Computed values

Q: What does SevenNet-0 (machine-learned potential) give for YZrTiNi₉ (R3m) (-1% isotropic strain within the (0001) plane)?
A: The energy relative to the unstrained structure is 2.261 meV/atom and the average of the two in-plane principal stresses (tension taken as positive) is -2.745 GPa.